Simulation summary

r2SCAN on HSE06 geometries run on rutile tin dioxide (No. 136), In substitutional on Sn paired with a N substitutional on O, charge +3, spin 1/2, about C1 symmetry, nucleus: Sn with 6 O at 2.01 to 2.16 Å, 3.18 Å from the atom with the most spin (remark: the isotropic part lacks core polarization) finished: isotropic component of the tin-119 hyperfine tensor = 38.5 MHz, anisotropic part (A∥ − a)/2 of the ¹¹⁹Sn hyperfine interaction = -1.54 MHz